First-principles data

formula; case; theory; remark; ΔHf (EF = E_VBM + Eg/2) [eV]
orthorhombic Bi2Se3; v_Se center, 4c site (0.22, 0.25, 0.3), most favorable growth conditions for this defect; r2SCAN+rVV10 with HSE06 band edges; further charges may be stable; 0.31